With DFT (r2SCAN), we obtain for H at an interstitial site next to N on the P site in InP (indium phosphide) (charge 0, C3v symmetry, atom: the defect's N, with 1 H and 3 In as neighbours) a single-atom (Einstein) wavenumber (stiffest axis, with all other atoms held) of 848 cm-1, a single-atom (Einstein) wavenumber (middle axis, with all other atoms held) of 455 cm-1 and a single-atom (Einstein) wavenumber (softest axis, with all other atoms held) of 454 cm-1.
Calculations on interstitial N next to Sc on the Ga site in GaN (gallium nitride) (charge +2, Cs symmetry, atom: the defect's N, with 1 N, 1 Ga and 1 Sc as neighbours) with DFT (r2SCAN) yield a single-atom (Einstein) wavenumber (stiffest axis, with all other atoms held) of 1340 cm-1, a single-atom (Einstein) wavenumber (middle axis, with all other atoms held) of 388 cm-1 and a single-atom (Einstein) wavenumber (softest axis, with all other atoms held) of 229 cm-1.
With DFT (r2SCAN), we obtain for H at an interstitial site in cubic Cu₂O (cuprous oxide) (Pn3̄m) (charge 0, D2d symmetry, atom: the defect's H, with 4 Cu as neighbours) a single-atom (Einstein) wavenumber (stiffest axis, with all other atoms held) of 1104 cm-1, a single-atom (Einstein) wavenumber (middle axis, with all other atoms held) of 650 cm-1 and a single-atom (Einstein) wavenumber (softest axis, with all other atoms held) of 642 cm-1.
With RPBE at r2SCAN's lattice, we obtain for B on C's site in 4H-SiC (P63mc) (4H polytype, charge +1, C3v symmetry, atom: the defect's B, with 4 Si as neighbours) (remark: may depend on the cell's size and k-points) a single-atom (Einstein) wavenumber (stiffest axis, with all other atoms held) of 759 cm-1.
With DFT (r2SCAN), we obtain for Y on the Zr site next to N on the O site in ordered Hf₀.₅Zr₀.₅O₂ (Pc) (polar orthorhombic phase, Hf and Zr in alternate (001) planes, charge 0, at a 3-fold site of O, C1 symmetry, atom: the defect's N, with 1 O, 2 Hf, 1 Y and 1 Zr as neighbours) a single-atom (Einstein) wavenumber (stiffest axis, with all other atoms held) of 706 cm-1, a single-atom (Einstein) wavenumber (middle axis, with all other atoms held) of 517 cm-1 and a single-atom (Einstein) wavenumber (softest axis, with all other atoms held) of 417 cm-1.
With DFT (r2SCAN), we obtain for Mg on Sc's site next to N on O's site in cubic Sc2O3 (Ia-3) (charge 0, C1 symmetry, atom: the defect's N, with 1 O and 3 Sc as neighbours) a single-atom (Einstein) wavenumber (stiffest axis, with all other atoms held) of 645 cm-1, a single-atom (Einstein) wavenumber (middle axis, with all other atoms held) of 464 cm-1 and a single-atom (Einstein) wavenumber (softest axis, with all other atoms held) of 363 cm-1.
With DFT (r2SCAN), we obtain for H at an interstitial site next to N on the O site in MgO (magnesium oxide) (charge +1, Cs but nearly C3v symmetry, atom: the defect's H, with 1 N and 3 Mg as neighbours) a single-atom (Einstein) wavenumber (stiffest axis, with all other atoms held) of 3197 cm-1, a single-atom (Einstein) wavenumber (middle axis, with all other atoms held) of 1145 cm-1 and a single-atom (Einstein) wavenumber (softest axis, with all other atoms held) of 946 cm-1.
With DFT (r2SCAN), we obtain for Cu on Ga's site next to N on As's site in zinc-blende GaAs (F-43m) (charge -2, C3v symmetry, atom: the defect's N, with 3 Ga and 1 Cu as neighbours) a single-atom (Einstein) wavenumber (stiffest axis, with all other atoms held) of 509 cm-1, a single-atom (Einstein) wavenumber (middle axis, with all other atoms held) of 509 cm-1 and a single-atom (Einstein) wavenumber (softest axis, with all other atoms held) of 382 cm-1.
With PBEsol at r2SCAN's lattice, we obtain for S on As's site next to Zn on Ga's site in CuAu-I ordered InGaAs2 (P-4m2) (In and Ga in alternate (001) planes (the real alloy is mostly random), charge 0, Cs symmetry, atom: the defect's S, with 1 Ga, 1 Zn and 2 In as neighbours) a single-atom (Einstein) wavenumber (stiffest axis, with all other atoms held, 64-site cell, one k-point) of 239 cm-1.